Calculated properties

PbS2 (I4/mcm)
functional: r2SCAN
highest Γ-point phonon frequency of the simulation cell: 496.8 cm-1